{"formula": "monoclinic Ga₂O₃", "case": "Li_Ga-Si_Ga pair, charge +1, spin 1, on the Ga site with 4 O at a mean 1.84 Å and the Ga site with 4 O at a mean 1.84 Å, about C1 symmetry, nucleus: Ga with 4 O at 1.82 to 1.90 Å, 3.52 Å from the atom with the most spin", "xc": "HSE06 hybrid DFT", "remark": "the isotropic part lacks core polarization", "Fermi contact term for ⁶⁹Ga [MHz]": -40.0, "anisotropic part (A∥ − a_iso)/2 of the ⁶⁹Ga hyperfine interaction [MHz]": 0.69}
{"formula": "GaN", "case": "Li_Ga-Liᵢ pair, charge +1, spin 1, about Cs symmetry, nucleus: Ga with 4 N at 1.93 to 1.94 Å, 1.94 Å from the atom with the most spin", "xc": "r²SCAN on HSE06 geometries", "remark": "the isotropic part lacks core polarization; in a test radical the isotropic part was over 25% off the all-electron value", "Fermi contact term for ⁶⁹Ga [MHz]": -45.4, "anisotropic part (A∥ − a_iso)/2 of the ⁶⁹Ga hyperfine interaction [MHz]": 0.89}